Computed values

## Hf5MnN6 (C2/m)
DFT-r2SCAN results
average Bader volume of Mn: 9.5 Å^3
average Bader volume of Hf: 10.9 Å^3
average Bader volume of N: 12.3 Å^3

## MnLiNaTe2 (P3m1)
r2SCAN+rVV10 results
average Bader volume of Na: 10.2 Å^3
average Bader volume of Li: 3.8 Å^3
average Bader volume of Mn: 17.2 Å^3
average Bader volume of Te: 50.9 Å^3